SiC (P63mc), interstitial Ni atom at the Si-type core of the Frank partial of vacancy character, 4H polytype, Burgers vector 1/4[0001], line along ⟨11-20⟩, fault plane (0001), lowest core structure found, one defect per 12.3 Å of line
functional: HSE06 on r²SCAN geometries
remark: the same calculation in r2SCAN missed its lab check in Si; the clean core has a lower form, which was corrected for; the core shifts or is rebuilt, so it depends on the defects' spacing
binding energy to the dislocation (positive if they attract, Fermi level at mid-gap, charge +1 at the core and 0 in the bulk): 2.41 eV
binding energy to the dislocation (positive if they attract, charge +1): 3.27 eV
binding energy to the dislocation (positive if they attract, charge 0): 2.35 eV